DFT results

With vdW-DF-cx, we obtain for Sr2SCl2 (R-3m) an average electron effective mass of 0.70 m₀. Calculations on K3NaS4Ti (No. 215) with r2SCAN yield an average electron effective mass of 1.71 m₀. Calculations on BaBrCa2I5 (No. 8) with r2SCAN (remark: doubtful) yield an average electron effective mass of 0.73 m₀. Calculations on Ge2O6Zr (No. 162) with PBEsol (remark: doubtful) yield an average electron effective mass of 0.82 m₀. Calculations on CsN3 (R-3m) with PBEsol yield an average electron effective mass of 0.83 m₀. With r2SCAN, we obtain for Mg2Zn3SSe4 (R3m) an average electron effective mass of 0.16 m₀. With TPSS, we obtain for CuAl2Se3Br (Cm) an average electron effective mass of 0.20 m₀. With r2SCAN+D3(BJ)-ATM, we obtain for Ca4ClHN2 (No. 166) an average electron effective mass of 0.80 m₀.